Computed values

## H2S on the (101) surface of α-cristobalite SiO2 carrying 4.9 F atoms per nm², undissociated, 0.61 molecules/nm²
r2SCAN+rVV10 results
minimum non-bonding separation of adsorbate S from surface Si: 3.80 Å
largest adsorption-induced change in S-H bond length: 0.002 Å